| Formula | Space group | Case | Theory | Result |
|---|---|---|---|---|
| Fe2Co | P-3m1 | +2.4% biaxial strain in the (0001) plane | TM | density of electronic states g(E) within roughly 0.2 eV on either side of the Fermi level 0.502 states/eV per atom; mean Fermi speed 4.991 10⁵ m/s; spin polarization near E<sub>F</sub> -38.47 %; maximum local spin moment 2.571 μ_B |
| MnFe<sub>2</sub>PdCo<sub>2</sub> | P4mm, #99 | - | GGA-PBEsol | density of electronic states g(E) within roughly 0.2 eV on either side of the Fermi level 0.656 states/eV per atom; spin polarization near E<sub>F</sub> -30.94 %; maximum local spin moment 3.389 μ_B; MAE (positive for easy axis) 0.054 meV per atom; MAE density (easy axis if positive) 0.725 MJ/m³; orbital part of the moment on the most strongly magnetic element 0.012 μ_B |